First-principles data

- sapphire (alumina), V_Al-Hf_Al, charge -1, spin 1/2, about C1 symmetry, nucleus: Al with 6 O at 1.84 to 1.99 Å, 1.99 Å from the atom with the most spin: DD-PBE0 on HSE06 geometries quadrupole coupling constant CQ(²⁷Al) 5.13 MHz, integrated spin magnetization in the atom's Voronoi volume -0.006 electrons
- 2H-aluminum nitride, V_Al-Hf_Al, charge +1, spin 3/2, about Cs symmetry, nucleus: Al with 4 N at 1.87 to 1.89 Å, 1.89 Å from the atom with the most spin, mean of 2 alike: DD-PBE0 on HSE06 geometries (remark: the ground state is unsure) quadrupole coupling constant CQ(²⁷Al) 4.05 MHz, integrated spin magnetization in the atom's Voronoi volume 0.004 electrons